{"compound": "LiCaBrCl2", "space_group": "P2_1/m", "method": "r2SCAN+rVV10", "hull distance [meV per atom]": 47, "cohesive energy [eV/atom]": 3.92, "calculated density [g/cc]": 2.52}